Compound; Symmetry; Functional; Result
Zr10AuBi6; P-31m; r2SCAN; "absorptive part of the interband relative permittivity at 3 eV 13; absorptive part of the interband relative permittivity at 5 eV 14"
LaVFe11; Imm2; r2SCAN; "plasma energy ħω_p 2.88 eV; rms electron group velocity at EF 2.93 ×10⁵ m/s; interconnect figure of merit ρλ 21.8 ×10⁻¹⁶ Ω m²; lowest Drude plasma frequency 2.64 eV; highest plasma frequency ωp in any direction 3.14 eV; product of resistivity and electron mean free path along the most favourable axis 19.4 ×10⁻¹⁶ Ω m²"
EuBi2O4I; P4/mmm; r2SCAN; "B/G 1.79; speed of sound (longitudinal) 3.81 km/s; shear wave velocity 2.16 km/s; Debye sound velocity vD 2.40 km/s; ΘD 268 K; κL,min 0.64 W/mK"
BaCoPuO6; P-31c; r²SCAN+U shifted to the HSE06 gap; "calculated E_onset − Eg 0.18 eV; direct-transition absorption onset at α = 10 × 10⁴ cm⁻¹ 2.96 eV; 589 nm absorption coefficient due to k-conserving transitions 0.00 per μm; ideal solar cell efficiency η (thickness L = 0.5 μm, direct absorption) 9.5 %"